Simulation summary

compound & space group & functional & result \\
\hline
ReK$_{2}$RbCs$_{2}$O$_{6}$ & No. 12 & r²SCAN & electrons per atom (filled shells, Cs 5p) 5.9; band centre from the valence band top (filled shells, Cs 5p) -7.84 eV; electrons per atom (filled shells, Rb 4p) 5.9; band centre from the valence band top (filled shells, Rb 4p) -10.52 eV; electrons per atom (filled shells, K 3p) 6.0; band centre from the valence band top (filled shells, K 3p) -12.29 eV \\
Ag$_{2}$Te$_{4}$O$_{11}$ & No. 2 & r²SCAN & formation energy -0.88 eV per atom \\
SrGeTeO$_{6}$ & No. 149 & r²SCAN & field gradient Vzz (Sr) -5.89 ×10²¹ V/m²; field gradient's asymmetry (Sr) 0.00; quadrupole coupling size (Sr) 43.5 MHz; highest NQR line (Sr) 7.24 MHz; field gradient Vzz (Ge) 1.16 ×10²¹ V/m²; field gradient's asymmetry (Ge) 0.00 \\
CsBSe3 & P21/c & r²SCAN+rVV10 & bulk modulus 18 GPa \\